Simulation summary

Hf3S3Se2Te (P3m1) | HSE06+D3(BJ) (remark: doubtful: it includes the strain energy of another functional's geometry) | enthalpy of formation: -1.6 eV per atom